Calculations on InPb4Te5(100) surface (I4/mmm) (film 6.8 angstroms in thickness) with AM05 yield an E_vac − E_F of 4.41 eV.
Calculations on a sheet of Bi2SbAsSe3Te3 with PBE (remark: doubtful) yield an E_vac − E_CBM of 4.51 eV.